Relaxed structures from a DFT study of MoO2I2 adsorbed on Mo(321) precovered with 7.2 CH3 per nm²

They can include metastable forms and reference structures, such as a clean host or a free molecule. Learned potentials proposed many of the starting structures, and made any amorphous part.

A slab (C8H24I2Mo67O2), relaxed in rev-vdW-DF2 with the first 30 atoms held:
103
Lattice="9.9571 0 0 -1.9914 11.1768 0 0 0 25" pbc="T T F"
Mo 0 0 6
Mo 7.966 1.863 6
Mo 5.974 3.726 6
Mo 3.983 5.588 6
Mo 1.991 7.451 6
Mo 0 9.314 6
Mo 2.987 0.532 6.841
Mo 0.996 2.395 6.841
Mo 8.961 4.258 6.841
Mo 6.97 6.121 6.841
Mo 4.978 7.983 6.841
Mo 2.987 9.846 6.841
Mo 5.974 1.065 7.683
Mo 3.983 2.927 7.683
Mo 1.991 4.79 7.683
Mo 0 6.653 7.683
Mo 7.966 8.516 7.683
Mo 5.974 10.379 7.683
Mo 8.961 1.597 8.525
Mo 6.97 3.46 8.525
Mo 4.978 5.322 8.525
Mo 2.987 7.185 8.525
Mo 0.996 9.048 8.525
Mo -0.996 10.911 8.525
Mo 3.983 0.266 9.366
Mo 1.991 2.129 9.366
Mo 0 3.992 9.366
Mo 7.966 5.854 9.366
Mo 5.974 7.717 9.366
Mo 3.983 9.58 9.366
Mo 6.983 0.807 10.232
Mo 4.988 2.657 10.21
Mo 2.996 4.522 10.2
Mo 1.002 6.409 10.184
Mo -0.984 8.265 10.218
Mo 6.996 10.122 10.206
Mo 7.98 3.189 11.028
Mo 5.996 5.047 11.046
Mo 4.032 6.929 11.048
Mo 0.036 1.308 11.101
Mo 2.021 8.769 11.051
Mo 0.039 10.625 11.08
Mo 8.953 5.563 11.843
Mo 5.005 0.025 11.885
Mo 3 1.871 11.878
Mo 0.972 3.722 11.909
Mo 7.01 7.487 11.897
Mo 5.014 9.306 11.876
Mo 2.052 6.076 12.64
Mo 7.96 0.474 12.722
Mo 3.973 4.198 12.73
Mo 5.96 2.357 12.817
Mo 7.984 9.805 12.84
Mo 0.056 7.862 12.854
Mo 6.989 4.878 13.415
Mo 3.06 8.609 13.509
Mo 1.022 10.457 13.462
Mo 1.019 1.113 13.573
Mo 8.924 2.828 13.575
Mo 4.941 6.647 13.573
Mo 2.052 3.583 14.325
Mo -0.203 5.344 14.324
Mo 3.883 1.587 14.426
Mo 7.834 7.155 14.385
Mo 5.938 9.003 14.367
Mo 3.954 10.877 14.364
H 6.113 2.376 14.838
C 6.922 3.186 14.834
H -1.51 9.559 14.841
O -0.015 7.383 14.929
C -0.778 10.436 14.926
Mo 1.925 6.595 15.086
H 0.152 9.868 15.252
H 7.728 2.717 15.437
C -0.149 2.032 15.515
H 6.487 3.965 15.493
H 7.529 0.592 15.73
H 0.823 1.515 15.668
O 1.249 4.838 15.72
H 6.863 10.679 15.771
C 5.768 10.696 15.87
H -1.094 10.889 15.879
H 9.093 1.4 16.051
H 0.001 2.944 16.107
I 4.359 5.637 16.137
C 5.056 0.86 16.27
C 2.856 2.456 16.294
C 8.498 5.382 16.255
C 6.917 8.143 16.299
H 7.414 5.425 16.423
I 2.537 8.872 16.447
H 2.038 3.148 16.549
H 8.784 4.36 16.542
H 5.815 0.121 16.563
H 5.861 8.319 16.597
H 2.516 1.487 16.698
H 5.446 1.812 16.667
H 7.122 7.174 16.765
H 7.545 8.891 16.807
H 4.194 0.548 16.869
H 3.696 2.823 16.897
H -0.953 6.079 16.942
H 5.509 10.41 16.902

A slab (C8H24I2Mo67O2), relaxed in rev-vdW-DF2 with the first 30 atoms held:
103
Lattice="9.9571 0 0 -1.9914 11.1768 0 0 0 25" pbc="T T F"
Mo 0 0 6
Mo 7.966 1.863 6
Mo 5.974 3.726 6
Mo 3.983 5.588 6
Mo 1.991 7.451 6
Mo 0 9.314 6
Mo 2.987 0.532 6.841
Mo 0.996 2.395 6.841
Mo 8.961 4.258 6.841
Mo 6.97 6.121 6.841
Mo 4.978 7.983 6.841
Mo 2.987 9.846 6.841
Mo 5.974 1.065 7.683
Mo 3.983 2.927 7.683
Mo 1.991 4.79 7.683
Mo 0 6.653 7.683
Mo 7.966 8.516 7.683
Mo 5.974 10.379 7.683
Mo 8.961 1.597 8.525
Mo 6.97 3.46 8.525
Mo 4.978 5.322 8.525
Mo 2.987 7.185 8.525
Mo 0.996 9.048 8.525
Mo -0.996 10.911 8.525
Mo 3.983 0.266 9.366
Mo 1.991 2.129 9.366
Mo 0 3.992 9.366
Mo 7.966 5.854 9.366
Mo 5.974 7.717 9.366
Mo 3.983 9.58 9.366
Mo 6.983 0.807 10.232
Mo 4.988 2.657 10.21
Mo 2.996 4.522 10.2
Mo 1.002 6.409 10.184
Mo -0.984 8.265 10.218
Mo 6.996 10.122 10.206
Mo 7.98 3.189 11.028
Mo 5.996 5.048 11.047
Mo 4.033 6.929 11.049
Mo 0.036 1.308 11.101
Mo 2.021 8.77 11.051
Mo 0.039 10.625 11.08
Mo 8.953 5.563 11.842
Mo 5.005 0.025 11.885
Mo 3 1.871 11.878
Mo 0.972 3.722 11.909
Mo 7.011 7.487 11.897
Mo 5.014 9.306 11.876
Mo 2.052 6.077 12.64
Mo 7.96 0.474 12.723
Mo 3.973 4.198 12.73
Mo 5.96 2.357 12.818
Mo 7.984 9.806 12.839
Mo 0.056 7.862 12.854
Mo 6.99 4.878 13.416
Mo 3.059 8.609 13.509
Mo 1.022 10.457 13.462
Mo 1.019 1.113 13.573
Mo 8.924 2.828 13.575
Mo 4.94 6.648 13.574
Mo 2.05 3.583 14.325
Mo -0.205 5.344 14.325
Mo 3.883 1.587 14.426
Mo 7.834 7.156 14.385
Mo 5.939 9.004 14.367
Mo 3.955 10.877 14.365
H 6.113 2.376 14.838
C 6.922 3.186 14.835
H -1.509 9.56 14.84
O -0.017 7.383 14.929
C -0.777 10.436 14.926
Mo 1.924 6.596 15.086
H 0.153 9.868 15.251
H 7.726 2.719 15.442
C -0.148 2.032 15.514
H 6.486 3.967 15.49
H 7.53 0.594 15.735
H 0.822 1.513 15.668
O 1.248 4.839 15.719
H 6.863 10.679 15.775
C 5.767 10.697 15.872
H -1.091 10.889 15.88
H 9.092 1.402 16.05
H 0.003 2.944 16.106
I 4.358 5.639 16.137
C 5.055 0.861 16.269
C 2.855 2.457 16.294
C 8.497 5.381 16.255
C 6.917 8.144 16.299
H 7.413 5.426 16.422
I 2.532 8.872 16.448
H 8.781 4.359 16.544
H 5.814 0.119 16.558
H 2.036 3.148 16.55
H 5.862 8.32 16.601
H 2.516 1.487 16.698
H 5.447 1.811 16.668
H 7.125 7.175 16.763
H 7.545 8.893 16.807
H 4.194 0.548 16.868
H 3.695 2.824 16.896
H -0.954 6.077 16.941
H 5.506 10.41 16.903

A slab (C8H24I2Mo67O2), relaxed in rev-vdW-DF2 with the first 30 atoms held:
103
Lattice="9.9571 0 0 -1.9914 11.1768 0 0 0 25" pbc="T T F"
Mo 0 0 6
Mo 7.966 1.863 6
Mo 5.974 3.726 6
Mo 3.983 5.588 6
Mo 1.991 7.451 6
Mo 0 9.314 6
Mo 2.987 0.532 6.841
Mo 0.996 2.395 6.841
Mo 8.961 4.258 6.841
Mo 6.97 6.121 6.841
Mo 4.978 7.983 6.841
Mo 2.987 9.846 6.841
Mo 5.974 1.065 7.683
Mo 3.983 2.927 7.683
Mo 1.991 4.79 7.683
Mo 0 6.653 7.683
Mo 7.966 8.516 7.683
Mo 5.974 10.379 7.683
Mo 8.961 1.597 8.525
Mo 6.97 3.46 8.525
Mo 4.978 5.322 8.525
Mo 2.987 7.185 8.525
Mo 0.996 9.048 8.525
Mo -0.996 10.911 8.525
Mo 3.983 0.266 9.366
Mo 1.991 2.129 9.366
Mo 0 3.992 9.366
Mo 7.966 5.854 9.366
Mo 5.974 7.717 9.366
Mo 3.983 9.58 9.366
Mo 6.983 0.807 10.232
Mo 4.989 2.657 10.21
Mo 2.996 4.522 10.2
Mo 1.002 6.409 10.184
Mo -0.984 8.265 10.218
Mo 6.996 10.122 10.207
Mo 7.98 3.189 11.028
Mo 5.996 5.048 11.047
Mo 4.033 6.929 11.049
Mo 0.036 1.308 11.101
Mo 2.021 8.769 11.051
Mo 0.039 10.625 11.08
Mo 8.954 5.563 11.843
Mo 5.005 0.025 11.885
Mo 3 1.871 11.878
Mo 0.972 3.722 11.909
Mo 7.011 7.487 11.897
Mo 5.014 9.306 11.876
Mo 2.052 6.076 12.64
Mo 7.96 0.474 12.722
Mo 3.974 4.197 12.73
Mo 5.961 2.357 12.818
Mo 7.984 9.806 12.84
Mo 0.056 7.861 12.854
Mo 6.99 4.879 13.416
Mo 3.059 8.609 13.509
Mo 1.022 10.457 13.462
Mo 1.019 1.113 13.573
Mo 8.924 2.828 13.575
Mo 4.941 6.647 13.573
Mo 2.052 3.582 14.325
Mo -0.203 5.344 14.325
Mo 3.884 1.586 14.425
Mo 7.835 7.156 14.385
Mo 5.938 9.002 14.367
Mo 3.955 10.877 14.364
H 6.114 2.378 14.84
C 6.924 3.186 14.835
H -1.508 9.558 14.841
O -0.015 7.383 14.928
C -0.777 10.435 14.926
Mo 1.926 6.596 15.086
H 0.154 9.869 15.253
H 7.727 2.719 15.443
C -0.147 2.033 15.515
H 6.488 3.969 15.49
H 7.531 0.592 15.732
H 0.824 1.515 15.667
O 1.251 4.838 15.719
H 6.865 10.678 15.773
C 5.769 10.696 15.871
H -1.093 10.889 15.879
H 9.094 1.401 16.051
H 0.003 2.944 16.107
I 4.359 5.638 16.138
C 5.059 0.86 16.269
C 2.856 2.455 16.294
C 8.502 5.382 16.257
C 6.916 8.141 16.298
H 7.418 5.422 16.424
I 2.534 8.872 16.449
H 2.037 3.146 16.549
H 8.792 4.362 16.547
H 5.818 0.122 16.565
H 5.86 8.319 16.596
H 2.517 1.485 16.698
H 5.446 1.812 16.665
H 7.119 7.17 16.762
H 7.544 8.888 16.808
H 4.195 0.547 16.866
H 3.696 2.822 16.897
H -0.951 6.082 16.941
H 5.509 10.409 16.902

A slab (C8H24I2Mo67O2), relaxed in rev-vdW-DF2 with the first 30 atoms held:
103
Lattice="9.9571 0 0 -1.9914 11.1768 0 0 0 25" pbc="T T F"
Mo 0 0 6
Mo 7.966 1.863 6
Mo 5.974 3.726 6
Mo 3.983 5.588 6
Mo 1.991 7.451 6
Mo 0 9.314 6
Mo 2.987 0.532 6.841
Mo 0.996 2.395 6.841
Mo 8.961 4.258 6.841
Mo 6.97 6.121 6.841
Mo 4.978 7.983 6.841
Mo 2.987 9.846 6.841
Mo 5.974 1.065 7.683
Mo 3.983 2.927 7.683
Mo 1.991 4.79 7.683
Mo 0 6.653 7.683
Mo 7.966 8.516 7.683
Mo 5.974 10.379 7.683
Mo 8.961 1.597 8.525
Mo 6.97 3.46 8.525
Mo 4.978 5.322 8.525
Mo 2.987 7.185 8.525
Mo 0.996 9.048 8.525
Mo -0.996 10.911 8.525
Mo 3.983 0.266 9.366
Mo 1.991 2.129 9.366
Mo 0 3.992 9.366
Mo 7.966 5.854 9.366
Mo 5.974 7.717 9.366
Mo 3.983 9.58 9.366
Mo 6.987 0.827 10.222
Mo 4.995 2.674 10.239
Mo 3.002 4.513 10.198
Mo 1.004 6.39 10.215
Mo -0.985 8.251 10.197
Mo 6.978 10.139 10.206
Mo 4 6.894 11.014
Mo 2.02 8.776 11.038
Mo 0.031 1.314 11.086
Mo 8.002 3.168 11.094
Mo 6.005 5.015 11.071
Mo 0.043 10.641 11.069
Mo 3.028 1.871 11.899
Mo 1.039 3.727 11.886
Mo 8.96 5.575 11.872
Mo 6.962 7.484 11.886
Mo 5.004 9.346 11.857
Mo 3.035 11.173 11.888
Mo 1.997 6.015 12.697
Mo 8.035 9.755 12.692
Mo 3.985 4.205 12.795
Mo 0.014 7.833 12.759
Mo 7.997 0.411 12.867
Mo 5.989 2.276 12.871
Mo 4.947 6.732 13.38
Mo 2.919 8.519 13.411
Mo 8.936 2.972 13.503
Mo 6.945 4.855 13.526
Mo 0.995 10.366 13.503
Mo 1.007 1.151 13.557
Mo -0.131 5.304 14.339
Mo 7.896 7.265 14.34
Mo 3.94 1.495 14.374
Mo 1.904 3.435 14.422
O -0.866 10.489 14.431
Mo 5.676 8.867 14.484
Mo 3.858 10.846 14.453
H 4.221 4.254 14.783
C 4.987 5.104 14.829
H 0.292 7.784 14.848
C 1.103 8.585 14.887
H 6.332 2.336 14.987
C 7.145 3.138 14.962
Mo 7.242 10.872 15.146
H 4.378 5.968 15.216
H 8.029 2.527 15.306
H 1.995 8.036 15.302
O 7.386 8.879 15.61
H 5.574 4.832 15.713
H 0.739 9.22 15.708
H 6.943 3.738 15.864
H 1.084 6.201 15.889
C 1.549 5.188 15.959
H 2.616 5.453 15.967
C 3.605 2.75 16.226
C 8.63 6.077 16.212
H 1.125 11.113 16.199
C 2.231 11.164 16.169
H 4.713 2.782 16.315
H 2.571 10.117 16.306
H 7.541 6.225 16.392
C 4.875 7.938 16.374
I 0.492 1.851 16.507
H 3.29 3.765 16.495
H 8.806 5.022 16.515
H 3.82 7.633 16.453
H 5.504 7.081 16.663
H -0.792 6.729 16.921
I 7.266 0.26 16.994
H 3.223 2.096 17.017
H 1.259 4.821 16.957
H 4.545 0.545 17.055
H 5.056 8.717 17.128

A slab (C8H24I2Mo67O2), relaxed in rev-vdW-DF2 with the first 30 atoms held:
103
Lattice="9.9571 0 0 -1.9914 11.1768 0 0 0 25" pbc="T T F"
Mo 0 0 6
Mo 7.966 1.863 6
Mo 5.974 3.726 6
Mo 3.983 5.588 6
Mo 1.991 7.451 6
Mo 0 9.314 6
Mo 2.987 0.532 6.841
Mo 0.996 2.395 6.841
Mo 8.961 4.258 6.841
Mo 6.97 6.121 6.841
Mo 4.978 7.983 6.841
Mo 2.987 9.846 6.841
Mo 5.974 1.065 7.683
Mo 3.983 2.927 7.683
Mo 1.991 4.79 7.683
Mo 0 6.653 7.683
Mo 7.966 8.516 7.683
Mo 5.974 10.379 7.683
Mo 8.961 1.597 8.525
Mo 6.97 3.46 8.525
Mo 4.978 5.322 8.525
Mo 2.987 7.185 8.525
Mo 0.996 9.048 8.525
Mo -0.996 10.911 8.525
Mo 3.983 0.266 9.366
Mo 1.991 2.129 9.366
Mo 0 3.992 9.366
Mo 7.966 5.854 9.366
Mo 5.974 7.717 9.366
Mo 3.983 9.58 9.366
Mo 6.983 0.817 10.227
Mo 5 2.655 10.208
Mo 2.989 4.536 10.218
Mo 1.008 6.397 10.212
Mo -0.989 8.251 10.202
Mo 6.978 10.142 10.207
Mo 6.008 5.019 11.022
Mo 4.003 6.915 11.04
Mo 0.023 1.322 11.084
Mo 8.006 3.162 11.077
Mo 2.021 8.756 11.079
Mo 0.046 10.64 11.062
Mo 3.02 1.872 11.867
Mo 1.012 3.75 11.889
Mo -0.991 5.589 11.864
Mo 6.98 7.5 11.862
Mo 4.99 9.313 11.894
Mo 3.031 11.163 11.891
Mo 4.006 4.165 12.688
Mo 8.022 9.771 12.675
Mo 5.988 2.329 12.849
Mo 2.005 6 12.813
Mo 0.011 7.844 12.774
Mo 7.985 0.405 12.874
Mo 6.958 4.881 13.41
Mo 4.966 6.597 13.391
Mo 1.001 1.221 13.54
Mo 8.927 2.997 13.532
Mo 2.936 8.53 13.536
Mo 0.983 10.37 13.485
Mo 3.967 1.537 14.297
Mo 7.885 7.278 14.322
Mo 1.946 3.421 14.419
Mo -0.175 5.282 14.415
O -0.88 10.556 14.37
Mo 5.722 8.86 14.513
Mo 3.879 10.86 14.458
H 2.393 5.831 14.767
C 3.2 6.647 14.808
C 7.069 3.236 14.917
H 0.316 7.77 14.931
H 6.355 2.372 15.017
C 0.972 8.697 14.974
H 4.116 6.025 15.104
Mo 7.244 10.899 15.13
H 7.953 2.882 15.514
H 6.617 4.068 15.513
H 1.868 8.375 15.537
O 7.484 8.931 15.569
H 0.435 9.351 15.679
H 2.986 7.119 15.776
H 4.782 2.714 15.929
C 3.771 3.185 15.937
H 4.034 4.253 15.943
H 3.099 0.189 16.148
C 4.209 0.183 16.162
C 8.454 6.069 16.202
H 7.386 6.418 16.247
C 1.037 4.889 16.255
H 2.035 4.454 16.449
H 2.48 10.314 16.402
H 1.181 5.966 16.466
C 5.063 8.147 16.537
I 0.687 1.642 16.613
H 8.374 5.03 16.559
H 5.133 7.051 16.626
H 3.356 2.902 16.919
H 4.056 8.454 16.859
I 7.272 0.309 16.966
H 4.524 0.8 17.014
H 0.379 4.471 17.026
H -0.958 6.66 16.956
H 5.792 8.577 17.237

A slab (C8H24I2Mo67O2), relaxed in rev-vdW-DF2 with the first 30 atoms held:
103
Lattice="9.9571 0 0 -1.9914 11.1768 0 0 0 25" pbc="T T F"
Mo 0 0 6
Mo 7.966 1.863 6
Mo 5.974 3.726 6
Mo 3.983 5.588 6
Mo 1.991 7.451 6
Mo 0 9.314 6
Mo 2.987 0.532 6.841
Mo 0.996 2.395 6.841
Mo 8.961 4.258 6.841
Mo 6.97 6.121 6.841
Mo 4.978 7.983 6.841
Mo 2.987 9.846 6.841
Mo 5.974 1.065 7.683
Mo 3.983 2.927 7.683
Mo 1.991 4.79 7.683
Mo 0 6.653 7.683
Mo 7.966 8.516 7.683
Mo 5.974 10.379 7.683
Mo 8.961 1.597 8.525
Mo 6.97 3.46 8.525
Mo 4.978 5.322 8.525
Mo 2.987 7.185 8.525
Mo 0.996 9.048 8.525
Mo -0.996 10.911 8.525
Mo 3.983 0.266 9.366
Mo 1.991 2.129 9.366
Mo 0 3.992 9.366
Mo 7.966 5.854 9.366
Mo 5.974 7.717 9.366
Mo 3.983 9.58 9.366
Mo 6.972 0.817 10.203
Mo 4.981 2.672 10.232
Mo 2.997 4.518 10.22
Mo 1.019 6.39 10.204
Mo -0.97 8.261 10.187
Mo 6.987 10.118 10.2
Mo 0.028 1.312 11.022
Mo 7.988 3.192 11.054
Mo 6.006 5.049 11.065
Mo 4.012 6.907 11.061
Mo 2.035 8.768 11.066
Mo 0.039 10.621 11.057
Mo 2.966 1.866 11.936
Mo 1.042 3.714 11.932
Mo -0.961 5.59 11.885
Mo 6.998 7.45 11.853
Mo 4.995 9.359 11.854
Mo 2.97 11.17 11.897
Mo 7.944 0.529 12.686
Mo 5.914 2.288 12.749
Mo 0.019 7.955 12.738
Mo 7.956 9.816 12.723
Mo 4.029 4.175 12.797
Mo 2.079 6.068 12.781
Mo 8.865 2.917 13.43
Mo 5.066 6.779 13.413
Mo 0.981 1.068 13.465
Mo 6.951 4.8 13.543
Mo 3.078 8.626 13.567
Mo 0.976 10.381 13.618
Mo -0.079 5.288 14.305
Mo 6.062 9.118 14.311
Mo 3.913 1.579 14.437
Mo 7.899 7.253 14.373
Mo 3.999 10.921 14.373
Mo 1.634 3.346 14.667
H 4.099 4.349 14.791
C 4.967 5.096 14.816
O 1.907 5.644 14.767
Mo 0.926 7.527 15.1
H 0.371 0.574 15.314
C 7.411 3.334 15.288
H 4.498 5.964 15.349
H 8.245 2.608 15.457
H 6.51 2.732 15.486
H 5.64 4.664 15.569
C 0.68 1.591 15.719
O -0.743 6.59 15.745
H 7.696 0.677 15.902
H 6.842 10.549 15.885
C 5.746 10.751 15.934
H 7.54 4.075 16.097
C 4.999 0.585 16.24
H -0.242 1.917 16.212
C 6.822 7.867 16.245
C 3.387 2.888 16.264
I 0.024 9.793 16.288
H 4.451 3.118 16.44
H 2.916 3.891 16.382
H 1.396 1.331 16.511
H 6.696 6.799 16.511
I 3.251 7.991 16.457
H 5.84 8.316 16.476
H 3.301 10.72 16.495
H 3.963 0.593 16.614
C 0.579 4.176 16.582
H -0.513 4.27 16.692
H 5.6 1.263 16.864
H 1.035 5.114 16.933
H 7.549 8.318 16.933
H 5.395 10.418 16.922
H 3.034 2.298 17.123
H 0.872 3.386 17.285

A slab (C8H24I2Mo67O2), relaxed in rev-vdW-DF2 with the first 30 atoms held:
103
Lattice="9.9571 0 0 -1.9914 11.1768 0 0 0 25" pbc="T T F"
Mo 0 0 6
Mo 7.966 1.863 6
Mo 5.974 3.726 6
Mo 3.983 5.588 6
Mo 1.991 7.451 6
Mo 0 9.314 6
Mo 2.987 0.532 6.841
Mo 0.996 2.395 6.841
Mo 8.961 4.258 6.841
Mo 6.97 6.121 6.841
Mo 4.978 7.983 6.841
Mo 2.987 9.846 6.841
Mo 5.974 1.065 7.683
Mo 3.983 2.927 7.683
Mo 1.991 4.79 7.683
Mo 0 6.653 7.683
Mo 7.966 8.516 7.683
Mo 5.974 10.379 7.683
Mo 8.961 1.597 8.525
Mo 6.97 3.46 8.525
Mo 4.978 5.322 8.525
Mo 2.987 7.185 8.525
Mo 0.996 9.048 8.525
Mo -0.996 10.911 8.525
Mo 3.983 0.266 9.366
Mo 1.991 2.129 9.366
Mo 0 3.992 9.366
Mo 7.966 5.854 9.366
Mo 5.974 7.717 9.366
Mo 3.983 9.58 9.366
Mo 6.974 0.819 10.206
Mo 4.988 2.677 10.206
Mo 2.991 4.53 10.237
Mo 1.016 6.386 10.221
Mo -0.984 8.258 10.197
Mo 6.982 10.12 10.202
Mo 0.027 1.313 11.016
Mo 7.981 3.204 11.059
Mo 5.996 5.059 11.095
Mo 4.016 6.928 11.058
Mo 2.027 8.77 11.056
Mo 0.025 10.627 11.061
Mo 5.008 9.318 11.849
Mo 4.969 0.02 11.855
Mo 2.959 1.846 11.908
Mo 0.998 3.716 11.907
Mo -0.98 5.602 11.884
Mo 6.984 7.45 11.877
Mo 7.947 0.528 12.687
Mo 5.911 2.346 12.736
Mo 3.977 4.173 12.71
Mo -0.01 7.972 12.715
Mo 7.936 9.819 12.731
Mo 2.03 6.035 12.858
Mo 8.894 2.928 13.425
Mo 0.959 1.084 13.493
Mo 3.067 8.682 13.481
Mo 6.963 4.867 13.598
Mo 5.014 6.671 13.589
Mo 0.976 10.347 13.596
Mo 3.989 1.587 14.342
Mo 6.016 9.111 14.344
Mo 3.969 10.926 14.339
Mo 0.053 5.301 14.377
Mo 7.998 7.287 14.375
Mo 1.813 3.297 14.454
O 3.06 6.887 14.501
Mo 1.221 7.628 15.126
C 7.628 3.39 15.337
H 8.292 2.489 15.412
H 0.297 0.699 15.474
C 5.774 5.518 15.493
H 6.644 2.963 15.577
O -0.545 6.742 15.703
H 7.467 0.719 15.821
C 0.781 1.672 15.764
H 5.346 4.565 15.796
H 4.985 6.268 15.753
H 6.78 10.769 15.824
H 4.649 3.001 15.947
C 5.677 10.808 15.884
C 3.546 3.133 16.006
H 3.427 4.229 16.048
C 4.935 0.547 16.213
H 7.932 4.051 16.163
H 6.574 5.754 16.205
I 0.041 9.86 16.188
H -0.023 2.203 16.285
C 0.875 4.513 16.344
C 6.887 8.261 16.267
H 3.888 0.686 16.536
H 1.538 1.385 16.508
H 3.115 10.655 16.482
H 7.418 7.362 16.626
H 5.833 8.104 16.578
H 1.422 3.653 16.748
H -0.141 4.405 16.763
H 1.348 5.393 16.802
H 7.311 9.085 16.849
H 5.569 1.175 16.856
H 5.359 10.45 16.875
H 3.237 2.71 16.976
I 2.78 7.824 17.491

A slab (C8H24Mo66), relaxed in rev-vdW-DF2 with the first 30 atoms held:
98
Lattice="9.9571 0 0 -1.9914 11.1768 0 0 0 25" pbc="T T F"
Mo 0 0 6
Mo 7.966 1.863 6
Mo 5.974 3.726 6
Mo 3.983 5.588 6
Mo 1.991 7.451 6
Mo 0 9.314 6
Mo 2.987 0.532 6.841
Mo 0.996 2.395 6.841
Mo 8.961 4.258 6.841
Mo 6.97 6.121 6.841
Mo 4.978 7.983 6.841
Mo 2.987 9.846 6.841
Mo 5.974 1.065 7.683
Mo 3.983 2.927 7.683
Mo 1.991 4.79 7.683
Mo 0 6.653 7.683
Mo 7.966 8.516 7.683
Mo 5.974 10.379 7.683
Mo 8.961 1.597 8.525
Mo 6.97 3.46 8.525
Mo 4.978 5.322 8.525
Mo 2.987 7.185 8.525
Mo 0.996 9.048 8.525
Mo -0.996 10.911 8.525
Mo 3.983 0.266 9.366
Mo 1.991 2.129 9.366
Mo 0 3.992 9.366
Mo 7.966 5.854 9.366
Mo 5.974 7.717 9.366
Mo 3.983 9.58 9.366
Mo 6.983 0.806 10.215
Mo 4.993 2.669 10.221
Mo 2.996 4.535 10.236
Mo 1.019 6.392 10.214
Mo -0.975 8.256 10.207
Mo 6.989 10.112 10.211
Mo 0.026 1.316 11.037
Mo 4.025 6.918 11.046
Mo 7.988 3.195 11.062
Mo 5.995 5.042 11.083
Mo 2.035 8.75 11.055
Mo 0.033 10.637 11.065
Mo -0.991 5.584 11.842
Mo 2.97 1.883 11.902
Mo 1.008 3.732 11.913
Mo 6.988 7.445 11.904
Mo 4.985 9.325 11.89
Mo 2.982 11.173 11.859
Mo 7.948 0.511 12.719
Mo 5.921 2.345 12.74
Mo 3.977 4.258 12.736
Mo 7.955 9.827 12.742
Mo 2.021 6.082 12.787
Mo 0.019 7.947 12.755
Mo 8.928 2.957 13.449
Mo 1.005 10.394 13.421
Mo 0.995 1.089 13.514
Mo 5.039 6.722 13.522
Mo 3.041 8.56 13.459
Mo 6.994 4.814 13.613
Mo 8.009 7.156 14.243
Mo 3.972 1.598 14.304
Mo 0.072 5.33 14.291
Mo 1.863 3.34 14.442
Mo 6.043 9.177 14.368
Mo 3.907 10.884 14.35
H 8.302 2.434 15.422
C 7.617 3.326 15.357
H 0.496 0.652 15.533
C 5.95 5.741 15.498
H 6.643 2.868 15.59
H 5.023 6.395 15.604
C 0.935 1.661 15.813
H 4.75 2.98 15.904
H 7.032 0.539 16.032
C 3.65 3.152 15.978
H 3.587 4.253 15.996
H 5.645 4.797 15.965
C 7.515 8.555 16.049
C 5.495 10.692 16.027
C 4.505 0.216 16.142
H 6.567 10.931 16.093
H 3.401 0.283 16.246
H 7.905 3.995 16.181
H 6.667 6.208 16.198
H 8.353 7.796 16.192
H 0.118 2.169 16.347
C 0.9 4.801 16.253
H 8.033 9.496 16.281
H 2.704 10.306 16.296
H 1.714 1.401 16.543
H 1.315 5.802 16.485
H -0.088 4.687 16.743
H 1.553 4.069 16.751
H 3.326 2.744 16.95
H 6.806 8.319 16.863
H 4.958 0.767 16.981
H 5.176 10.202 16.962
